Simulation summary

Q: What does r²SCAN give for hydrogen interstitial near the interface between monoclinic ZrO2(001) and amorphous SiO2 (0.1 Å into the amorphous SiO2 from interface 1, bonded to 1 O at charge +1, bonded to 1 Si + 1 Zr at charge -1, Fermi level at the VBM of monoclinic ZrO2, against H2 molecules) (remark: one site in one model; not checked against measurements)?
A: The E_f (q = +1) is -2.89 eV and the E_f (q = -1) is 4.50 eV.

Q: What does RPBE on r2SCAN geometries give for Mn on Mo's site in Mo2C in Pbcn?
A: The Mn magnetic moment is 2.63 μB.

Q: What does G0W0@ωB97X-D3(BJ)//ωB97X-D3(BJ) give for gaseous In(NCO) (name: (isocyanato)indium) (remark: not checked against measurements)?
A: The BE of occupied level 8 (levels counted from the highest, degeneracies grouped) is 27.5 eV and the BE of occupied level 9 (levels counted from the highest, degeneracies grouped) is 32.7 eV.

Q: What does r²SCAN give for the Li–S complex (Li_Al–S_N) in wurtzite AlN in No. 186 (in its lowest form at each charge) (remark: its two charges lie on unlike sites or axes; not checked against measurements)?
A: The (+/0) donor level above the valence band is 0.36 eV, the dε(+1/0)/dP, referenced to the VBM is -2 meV/GPa and the d[E_C − ε(+1/0)]/dP is 44 meV/GPa.